Computed values

optB88-vdW run on elemental fluorine in P2₁/c, #14 (remark: without LO-TO splitting) finished: highest zone-center phonon = 889 cm⁻¹
HSE06 run on Ge₃Pb₃C₂ in Pmm2, #25 (remark: without LO-TO splitting) finished: highest zone-center phonon = 689 cm⁻¹
PBEsol run on MgCdZnTe3 in P1 (remark: without LO-TO splitting) finished: highest zone-center phonon = 255 cm⁻¹
PET-OMat-S (machine-learned potential) run on BaSrSc₄In₂Ga₂ in Amm2, #38 (remark: without LO-TO splitting) finished: highest zone-center phonon = 204 cm⁻¹